ωB97M-V//r2SCAN+rVV10 run on hydroxylated m-ZrO2(-111) with 4.5 bridging OH/nm², reaction MoCp2H2 → MoH(C5H5)2* + H* (MoCp2H2 = bis(cyclopentadienyl)dihydridomolybdenum), 1.33 nm² cell (remark: r2SCAN+rVV10 missed its lab check on barriers) finished: apparent activation energy relative to the separated reactants = 1.45 eV